Simulation summary

crystal & symmetry & system & functional & remark & result \\
\hline
WTeSe & C2/m, monoclinic & - & r²SCAN+D4 & - & sliding barrier ΔE$_{slide}$ 1.37 meV/Å²; barrier height for layer gliding (at the higher-barrier gap where there are two) 1.37 meV/Å² \\
Sr3MgSi2O8 & C2/c & - & r²SCAN (on a learned potential's structures, which DFT didn't relax again where its forces were small, with any size correction from that potential's own relaxations) & - & 3D migration barrier of interstitial H 1.221 eV \\
Ca4ZrN4 & P-1 & - & HSE06 & - & enthalpy of formation -1.14 eV atom⁻¹ \\
tetragonal zircon BiVO4 & I41/amd & - & DD-r²SCANH with spin-orbit coupling & - & energy by which the lowest direct gap exceeds the band gap with the DD-r2SCANH functional 0.00 eV \\
Mg$_{3}$Ag$_{4}$In & R$\bar{3}$m, rhombohedral & (11$\bar{2}$0) face & r2SCAN & - & surface energy σ 0.86 J/m2 \\
RbMn4S8 & R-3m & - & r2SCAN & - & elongation of the crystal's equilibrium form 1; flatness of the minimum-surface-energy crystal shape 2.23; fractional area of the dominant set of symmetry-equivalent faces on the Wulff polyhedron 45 %; area-weighted mean surface energy from the Wulff construction 0.271 J/m2; 5 nm particle formation energy -0.866 eV atom⁻¹ \\
FeB-type YPt & - & (210) face & RPBE & - & RPBE ΔE$_{ads}$(*H) -0.38 eV \\
chalcopyrite BeSnP$_{2}$ & - & (110) face & r2SCAN & - & surface energy σ 1.00 J/m2 \\
Y$_{2}$ZnSe$_{4}$ & Fd$\bar{3}$m, cubic & - & HSE06 & - & computed E$_{gap}$ 1.06 eV \\
Rh$_{5}$CdGa$_{4}$ & P4/mmm, tetragonal & - & r2SCAN & - & rms Fermi velocity 7.30 10⁵ m/s; a-axis plasma energy ħω_p 4.83 eV; Drude plasma frequency for E ∥ b 4.83 eV; intraband plasma frequency for c-axis polarisation 4.13 eV \\
Ga2SiSe & I-42d & - & HSE06 & - & computed minimum vertical gap between the valence and conduction bands 1.92 eV; computed fundamental gap including spin–orbit effects 1.69 eV \\
MnSiF$_{6}$ & R$\bar{3}$, rhombohedral & - & HSE06 & - & computed minimum vertical gap between the valence and conduction bands 6.87 eV; ρ$_{calc}$ 3.17 g/cm³; energy relative to competing phases -36 meV atom⁻¹ \\
Ta$_{2}$CCl$_{2}$ & P$\bar{3}$m1, trigonal & - & r2SCAN & - & cell volume per atom 17.6 Å3/atom \\
Er$_{2}$GeS & R$\bar{3}$m, rhombohedral & - & HSE06 & 4f levels left out & computed E$_{gap}$ 0.00 eV \\
BiCuPdS3 & P212121 & - & r²SCAN+rVV10 & - & enthalpy of formation -0.44 eV atom⁻¹ \\
V$_{20}$Si$_{4}$C$_{7}$As & Cmm2, orthorhombic & - & r2SCAN & - & net spin moment 0.00 μB per atom \\
RhZr$_{4}$N$_{3}$ & P6$_{3}$/mmc, hexagonal & - & r2SCAN & - & enthalpy of formation -1.57 eV atom⁻¹ \\
ErCu4Be & R3m & - & r2SCAN & - & r²SCAN adsorption energy of H$_{2}$O -0.97 eV; r²SCAN adsorption energy of NH$_{3}$ -1.04 eV; E$_{ads}$(H$_{2}$O) − E$_{ads}$(NH$_{3}$) (r2SCAN) 0.069 eV \\
FeSi$_{2}$ & P4/mmm, tetragonal & dilute Pt impurity & r2SCAN & - & dilute heat of solution of Pt 0.09 eV; E$_{sol}$(Pt) at the solubility limit 1.38 eV; V(cell with one Pt solute) − V(pristine cell) 5.0 Å3 \\
wurtzite-derived Zn$_{3}$MoN$_{4}$ & - & - & HSE06 & - & N$_{v}$*K* (electrons, HSE06) 2.5; effective mass m* of electrons along the axis of smallest mass from the HSE06 hybrid functional 1.42 m_0; m$_{e}$* (HSE06, heaviest direction) 2.62 m_0; minimum vertical separation between the two lowest conduction bands near the CBM (HSE06) 0.01 eV; assured n-type complexity factor calculated with the HSE06 hybrid functional 1.6; assured conduction-band density of states effective mass at the HSE06 level 2.48 m_0 \\
Mn13Fe2 & C2/m & - & r2SCAN & - & ρ$_{calc}$ 6.69 g/cm³; energy relative to competing phases 46 meV atom⁻¹; cohesive energy (E$_{coh}$) 3.37 eV atom⁻¹; DOS(E$_{F}$) 0.69 per eV per atom \\
Cd4TeSeS2 & I-42m, #121 & neutral vacancy on the Cd sublattice, Cd-rich growth conditions & r²SCAN+rVV10 & - & defect formation energy 3.29 eV \\
IrZnIn & Pnma, orthorhombic & - & r2SCAN & - & enthalpy of formation -0.22 eV atom⁻¹ \\
Co$_{5}$Pt$_{7}$ & Cm, monoclinic & - & r2SCAN & - & lowest antisite pair formation energy -0.19 eV \\
LiMg$_{6}$GaO$_{8}$ & Fm$\bar{3}$m, cubic & - & DD-r²SCANH with spin-orbit coupling & - & computed E$_{gap}$ 8.20 eV \\
BaAg$_{2}$O$_{2}$ & I4$_{1}$/amd, tetragonal & point defect v$_{O}^{×}$ & r²SCAN with the RPA's correction & - & V_O formation energy (RPA-corrected) 3.02 eV \\
Sc$_{2}$CuSi & P2$_{1}$/m, monoclinic & - & r²SCAN+rVV10 & - & enthalpy of formation -0.58 eV atom⁻¹ \\
Bi4Ta2O11 & P-1 & - & derived from HSE06, and from the study of self-trapping (r²SCAN, with the carrier's self-interaction removed), with any spin-orbit correction & - & computed band gap (including any spin-orbit correction) minus the self-trapped hole level depth 2.38 eV \\
CaBi$_{4}$O$_{8}$ & P$\bar{1}$, triclinic & (10$\bar{1}$) face & r2SCAN & - & ionization potential (IP) 4.50 eV \\
triclinic CaSi$_{2}$O$_{5}$ & - & - & G0W0@r²SCAN & - & computed G0W0+SOC direct band gap 8.54 eV; computed G₀W₀+SOC gap difference E$_{g}$(direct) − E$_{g}$(fundamental) 0.22 eV \\
Cd2SiO4 & Fddd & - & G0W0@r²SCAN & - & computed E$_{g}$,dir − E$_{g}$ (G0W0, no excitonic effects) 0.14 eV \\
Hf$_{4}$CN$_{3}$ & R$\bar{3}$m, rhombohedral & - & r²SCAN+rVV10 & - & compression modulus 276 GPa \\